Simulation summary

a free-standing (110) film of 10 cation layers cut from polar orthorhombic (Pca21) HfO2, polar axis c, bare | r2SCAN+rVV10 (remark: not checked against measurements; the k-mesh can miss a band edge) | bulk-referenced electron affinity (average of the two surfaces) 1.24 eV